Simulation summary

monoclinic Ge1 S5 Se5 Sn4 [Cm, #8], isolated sheet, 1 layer
functional: r²SCAN+rVV10
cleavage energy E_cl: 0.28 J m-2